Computed values

With optB88-vdW, we obtain for CoPdPtZn [Pmm2] a density of states at the Fermi level of 0.962 states/eV per atom, a mean Fermi velocity of 2.536 10⁵ m/s, a spin polarisation near the Fermi level of -72.81 % and a largest spin moment on one atom of 1.884 μB.
With DFT (r2SCAN), we obtain for TaWAl [P-6m2] a density of states at the Fermi level of 0.536 states/eV per atom and a mean Fermi velocity of 5.026 10⁵ m/s.
Calculations on NiSi [Pmmn] with MS2 yield a density of states at the Fermi level of 0.251 states/eV per atom and a mean Fermi velocity of 5.853 10⁵ m/s.
Calculations on GePdPtSi [Pm] (at a pressure of 7.5 GPa) with DFT-PBE yield a density of states at the Fermi level of 0.246 states/eV per atom.